Calculated properties

Zn2P2S7 (space group C2) | r2SCAN meta-GGA | average Bader volume of Zn 13.2 Å³ | average Bader volume of P 10.3 Å³ | average Bader volume of S 27.4 Å³
AsN4Ti6 (space group Cmcm) | r2SCAN meta-GGA | ħω_p 2.84 eV | root-mean-square Fermi velocity 2.66 ×10⁵ m/s | product of resistivity and mean free path 17.8 ×10⁻¹⁶ Ω m² | smallest principal plasma frequency 2.46 eV | ħω_p (max) 3.07 eV | ρ_0λ along the best axis 14.8 ×10⁻¹⁶ Ω m²
KSrTbWO6 (space group F-43m) | r2SCAN meta-GGA | DOS effective mass m_d* of the conduction band 3.7 mₑ | effective DOS N_c (T = 300 K) 1.8e+20 per cm³ | energy separation to the next conduction band 0.00 eV | m_h* 2.5 mₑ | m*_DOS,h 8.0 mₑ | VB effective density of states at room temperature 5.7e+20 per cm³
Ag2AlCuO4 (space group P2/m) | r2SCAN meta-GGA | modulus of rigidity (G) 52.8 GPa | Young's modulus E 143 GPa | Poisson ratio 0.35 | mass per unit volume 6.78 g/cc | bulk modulus 159 GPa | universal anisotropy index A^U 6.8
Ca2SiZn5 (space group Cmcm) | r2SCAN meta-GGA | formation enthalpy -0.33 eV per atom
AsHSr2 (space group P2_1/c) | r²SCAN+rVV10 | DOS effective mass m_d* of the conduction band 1.8 mₑ | effective DOS N_c (T = 300 K) 6.2e+19 per cm³ | energy separation to the next conduction band 0.00 eV | m_h* 0.80 mₑ | m*_DOS,h 1.1 mₑ | VB effective density of states at room temperature 2.9e+19 per cm³
SrNi3Zn6 (space group R3m) | r2SCAN meta-GGA | hyperbolic bandwidth 0.00 eV | average interband contribution to Im(ε) in the 800–2500 nm range 51
Nb2Ni (space group I4/mcm) | r2SCAN meta-GGA | mean atomic volume 15.6 A^3/atom
As2BaO8Zn2 (space group P2_1/c) | r2SCAN meta-GGA | minimum As–O interatomic distance 1.68 Å | minimum Zn–O interatomic distance 1.92 Å | minimum Ba–O interatomic distance 2.72 Å
CrSeTe (space group P3m1) | r²SCAN+rVV10 | bulk resistivity times mean free path along the axis where the product is largest 42.0 ×10⁻¹⁶ Ω m² | transport spin polarization P_t 25 %
NbRu6Sc5 (space group Immm), Mössbauer hyperfine parameters of 99Ru | r2SCAN meta-GGA | average isomer shift relative to Ru metal -0.09 mm/s
Cs2O5V2 (space group C2/m) | r²SCAN+U | mean atomic volume 17.5 A^3/atom
Ca3O14Ru4Sr3 (space group P1) | r2SCAN meta-GGA | compression modulus 162 GPa
Au6Pd (space group R-3m) | r2SCAN meta-GGA | ħω_p 7.28 eV | root-mean-square Fermi velocity 11.3 ×10⁵ m/s | product of resistivity and mean free path 10.8 ×10⁻¹⁶ Ω m² | smallest principal plasma frequency 6.80 eV | ħω_p (max) 7.51 eV | ρ_0λ along the best axis 10.4 ×10⁻¹⁶ Ω m²
Ba7Pd(BO3)6 (space group R-3) | r2SCAN meta-GGA | mean Bader effective charge Q_B of Ba 1.63 e | mean Bader effective charge Q_B of Pd 1.49 e | mean Bader effective charge Q_B of B 2.39 e | mean Bader effective charge Q_B of O -1.51 e
C17H10N2O4 (space group P-1) | r²SCAN+rVV10 | conduction-band effective mass 15.00 mₑ
HfTiZn (space group I4mm) | r2SCAN meta-GGA | compression modulus 119 GPa
Ca7Pt2Ag2 (space group Imm2) | r2SCAN meta-GGA | hyperbolic bandwidth 0.00 eV | average interband contribution to Im(ε) in the 800–2500 nm range 34
rutile GeO2 (space group P42/mnm) | r²SCAN shifted to the HSE06 gap | direct absorption onset at α = 1 μm⁻¹ 4.57 eV | computed onset energy in excess of the band gap E_g 0.83 eV | direct absorption onset at α = 10 μm⁻¹ 6.10 eV | absorption coefficient at 589 nm from direct transitions 0.00 per μm | theoretical maximum power conversion efficiency of a 0.5 μm thick solar cell from direct absorption 0.0 %
TlFeF3 (space group Cmmm) | r²SCAN+U (remark: elastically unstable) | 44 component of the elastic stiffness tensor in Voigt notation 28.7 GPa | 55 component of the elastic stiffness tensor in Voigt notation 21.6 GPa | 66 component of the elastic stiffness tensor in Voigt notation -1.7 GPa
AlCa3FO14Si3Ti2 (space group P-1) | r2SCAN meta-GGA | DOS effective mass m_d* of the conduction band 3.8 mₑ | effective DOS N_c (T = 300 K) 1.8e+20 per cm³ | energy separation to the next conduction band 0.01 eV | m_h* 8.0 mₑ | m*_DOS,h 8.1 mₑ | VB effective density of states at room temperature 5.8e+20 per cm³
MgSnTeO6 (space group P-31c) | r2SCAN meta-GGA | number of electrons in occupied 5s states per Sn atom 0.6 | centre of gravity of the occupied Sn 5s states with respect to the top of the valence band -6.24 eV | number of electrons in occupied 5p states per Sn atom 0.9 | centre of gravity of the occupied Sn 5p states with respect to the top of the valence band -3.80 eV | number of electrons in occupied 5s states per Te atom 0.7 | centre of gravity of the occupied Te 5s states with respect to the top of the valence band -9.28 eV
C3MoSc3 (space group Cmcm) | r2SCAN meta-GGA (remark: metallic, and in good metals electrons carry most of the heat) | B/G 1.71 | speed of sound (longitudinal) 7.26 km s⁻¹ | transverse elastic wave velocity v_t 4.16 km s⁻¹ | mean sound speed 4.63 km s⁻¹ | Debye temperature 571 K | amorphous limit of the lattice thermal conductivity 1.5 W/m·K
AsGe2Ni6 (space group P-62m) | r2SCAN meta-GGA | minimum Ni–Ge interatomic distance 2.30 Å | minimum Ni–As interatomic distance 2.31 Å